Hf2 K1 La1 O6 (Amm2, no. 38) by r2SCAN → mass density 7.628 g/cm³, mean distance to the closest neighbouring atom 2.187 Å, lattice constant a 8.237 Å, b 5.768 Å, unit-cell parameter c 5.782 Å, avg. NN distance at the La site (5 neighbors) 2.642 Å
Ag1 Cu3 Pd2 (Fddd, no. 70) by HSE06 → E_f -0.12 eV/atom
In1 Li1 Pd1 Zr1 (P4/nmm, no. 129), lattice fixed to that of LiZrNiIn by PBEsol+DMFT → maximum PM-phase persistent d-shell moment 0.013 μ_B, maximum instantaneous local moment of a d shell 0.826 μ_B, quasiparticle mass enhancement 1.010
RbAgHgSe2 (I-4m2), on the lattice of RbAgHgTe2 by SCAN0 → calculated minimum direct band gap 1.496 eV
CsAcS2 (P63/mmc) by SCAN+rVV10 → E_f -2.21 eV/atom
ordered Sb2S1.5Se1.5, 2D sheet, biaxially strained in plane by +2% by r2SCAN (remark: doubtful) → ionization potential (IP) 5.78 eV
MgPd2Ag (F-43m) by HSE06 → E_f -0.47 eV/atom
LaTaO4 (lanthanum tantalate) (Pbca, no. 61), under biaxial strain of -2.4% in the (001) plane by DD-r²SCANH → calculated bandgap energy 5.00 eV
Ca2RuO4 (dicalcium ruthenate) (I4/mmm, no. 139) by r2SCAN → E_f -2.34 eV/atom
Au7 Pt2 (P-31m, no. 162) by PBEsol → mean density of states in a window of roughly ±0.2 eV centred on E_F 0.417 states/eV per atom
O10 P2 Ta1 V1 (P4mm, no. 99), 2 GPa by DD-RSH-CAM → absorption edge at α = 10 μm⁻¹ 4.923 eV, reflectance at 589 nm 9.911 %, refractive index n (λ = 589 nm) 1.919, Im(ñ) at 589 nm 0.000, refractive index n (λ = 193 nm) 2.172, Im(ñ) at 193 nm 0.715
Cs1 F6 Ir1 (R-3m, no. 166) by PBEsol → reflectance at 589 nm 9.661 %, refractive index n (λ = 589 nm) 1.902, Im(ñ) at 589 nm 0.000, refractive index n (λ = 193 nm) 2.317, Im(ñ) at 193 nm 0.393
Cr3 Pt5 (P4/mmm, no. 123), lattice fixed to that of V3Pt5 by r²SCAN+rVV10 → mean density of states in a window of roughly ±0.2 eV centred on E_F 0.973 states/eV per atom, degree of spin polarisation around E_F 57.32 %, maximum atom-resolved spin moment 2.897 μ_B
In3Ga4Sb3As4 (R3m), at 4.5 GPa by SevenNet-0 (machine-learned potential) → atomic volume 26.6 Å3/atom
HgZn4S3Se2 (Imm2), -2.4% biaxial strain in the (100) plane by vdW-DF-cx → calculated bandgap energy 1.09 eV
Hf1 Nb4 Se7 Te3 (P3m1, no. 156) by HSE06 → calculated bandgap energy 0.00 eV
Al2 In1 Sb3 (Imm2, no. 44), shear strain of +2.25% between the [010] and [100] directions by r2SCAN → mean distance to the closest neighbouring atom 2.698 Å, shortest Sb–neighbor distance in the first coordination shell 2.672 Å, longest Sb–neighbour distance in the first coordination sphere 2.837 Å
Al4 Au1 Co2 (Imm2, no. 44) by BLYP (remark: doubtful: it includes the strain energy of another functional's geometry) → E_f -0.25 eV/atom
Co1 H6 Rb3 (Fm-3m, no. 225), 3 GPa by PBEsol → median photon energy hν for optical transitions 6.639 eV
Ca1 Cu1 Fe1 Ge2 (I-4m2, no. 119) by r2SCAN (remark: not the ground state; doubtful) → atomic volume 17.4 Å3/atom
Ir1 O12 Y6 (R-3, no. 148), uniaxial [0001] strain of +1.5% by r2SCAN → directionally averaged hole effective mass (harmonic mean) 3.124 m₀, maximum atom-resolved spin moment 1.673 μ_B, energy difference ΔE with respect to the unstrained lattice 1.750 meV/atom, uniaxial normal stress (compression negative) 2.893 GPa
Co3 Ru1 Sc4 (P4/mmm, no. 123) by PBEsol → atomic volume 14.9 Å3/atom
L10 AuCu (P4/mmm, no. 123), under biaxial strain of -4.5% in the (100) plane, other dimensions fixed by rev-vdW-DF2 → mean density of states in a window of roughly ±0.2 eV centred on E_F 0.274 states/eV per atom, mean Fermi velocity ⟨v_F⟩ 11.43 10⁵ m/s, energy difference ΔE with respect to the unstrained lattice 71.30 meV/atom, average in-plane normal stress (+ tensile, − compressive) -18.82 GPa
BiTe (bismuth monotelluride) (P63/mmc, no. 194) by optB86b-vdW (remark: doubtful: it includes the strain energy of another functional's geometry) → E − E_rocksalt 48.01 meV/atom
C2H4N2Te2 (P21/c, no. 14) by r2SCAN → calculated minimum direct band gap 1.314 eV
Ge4 S1 Se2 Te1 (R3m, no. 160) by PET-MAD-S 1.6 (machine-learned potential) → atomic volume 24.1 Å3/atom
Cr1 Cu1 Te2 (R-3m, no. 166) by r2SCAN → atomic volume 27.5 Å3/atom
PbMoO4 (lead molybdate) (I41/amd, no. 141), lattice fixed to that of BaMoO4 by r2SCAN → conduction-band effective mass 0.95 m₀
Ni7 Pd2 Pt2 (C2/m, no. 12), lattice fixed to that of Co2Pt2Ni7 by r2SCAN → mean density of states in a window of roughly ±0.4 eV centred on E_F 1.075 states/eV per atom, degree of spin polarisation around E_F -69.53 %, maximum atom-resolved spin moment 0.817 μ_B
Ru6 Si5 Zr1 (Cmmm, no. 65) by HSE03 → atomic volume 13.0 Å3/atom
C1 La1 Si2 V2 (P4/mmm, no. 123) by vdW-DF2 → atomic volume 16.5 Å3/atom
MgZn5S3Te3 (P3m1), +1.5% uniaxial strain along [11-20], other dimensions held by PBEsol → mean distance to the closest neighbouring atom 2.461 Å, shortest Zn–neighbor distance in the first coordination shell 2.318 Å, longest Zn–neighbour distance in the first coordination sphere 2.643 Å